Computed values

HSE06@PBE run on Al2GaInP4(010) surface (Cm), 7.9 Å thick finished: theoretical band gap = 2.15 eV
r²SCAN run on ordered Sc0.5In0.5N(110) surface (P4/mmm), 9.1 Å thick finished: theoretical band gap = 0.35 eV
rSCAN run on zirconium silicon telluride (ZrSiTe) (P4/nmm), (100)-oriented surface, 5.5 Å thick finished: theoretical band gap = 0.00 eV
optB88-vdW run on SnHfSe2Te2 (Pm), two-dimensional (2D) nanosheet, 1-layer-thick film finished: theoretical band gap = 0.00 eV
HSE06 run on Hg2MgS2Se (P3m1) finished: theoretical band gap = 0.79 eV
GLLB-SC run on InGaPAs (P3m1) finished: theoretical band gap = 0.55 eV
PBE run on CuGaAsCl (Cc), (010) surface, 7.9 Å film finished: theoretical band gap = 1.16 eV
HSE06@PBE run on Ga3Al2P5 (Cm) finished: theoretical band gap = 2.17 eV
HSEsol run on tungsten(IV) sulfide (WS2) (P6_3/mmc) finished: theoretical band gap = 1.38 eV [observed: band gap = 1.35 eV (indirect, bulk)]
HSE06@PBE run on ordered Si0.5Sn0.5(110) surface (F-43m), H-terminated 10.7 Å slab finished: theoretical band gap = 1.56 eV
PBEsol run on orthorhombic barium dichloride finished: theoretical band gap = 4.86 eV
LDA run on ilmenite magnesium metastannate(11-20) surface, 10.5 Å thick finished: theoretical band gap = 1.40 eV [observed: MgSnO3 (phase not stated): optical gap = 3.38 eV (film, direct allowed, spray-deposited from 1:1 Mg:Sn solution, annealed at 500 C, Tauc plot)]
PBEsol+D3(BJ) run on ZnHgSeTe(11-20) surface (P3m1), 10.8 Å thick finished: theoretical band gap = 0.84 eV
HSE06+D3(BJ) run on ordered AgBr0.5Cl0.5 (P-4m2) finished: theoretical band gap = 2.56 eV
PBE0@PBE run on ordered AlP0.25As0.75(010) surface (Cm), 6.0 Å thick finished: theoretical band gap = 2.49 eV
HSE06@PBE run on Mg2Ca2LiB3N6 (Fmmm) finished: theoretical band gap = 3.23 eV